DFT results

| Formula | Symmetry | Case | Theory | Remark | Result |
|---|---|---|---|---|---|
| m-HfO2 | - | nearest-neighbor In_Hf–Mg_Hf pair, charge-state-specific ground-state geometry | HSE06 | the pair may not be bound; its two charges lie on unlike sites or axes; not checked against measurements | transition level above valence band (-1/-3) 1.76 eV; pressure coefficient of the transition level's height above the valence band (-1/-3) 12 meV/GPa; pressure coefficient of the transition level's depth below the conduction band (-1/-3) -12 meV/GPa |
| 4H-SiC | P63mc | vacancy of Si next to interstitial H, on the hexagonal site of Si, net spin 1 μB at charge 0 and 2 μB at charge -1 | DD-r²SCAN | may be a broken-symmetry spin state; the spin is unsure | transition level above valence band (0/-1) 1.68 eV; transition level below conduction band (0/-1) 1.82 eV |
| baddeleyite (ZrO2) | - | Sb_Zr center, μ_tot(q = 0) = 1 μB, μ_tot(q = -1) = 0 μB | r2SCAN | one charge is never the lowest (negative U); this method missed its lab check | transition level above valence band (0/-1) 2.19 eV; transition level below conduction band (0/-1) 1.96 eV |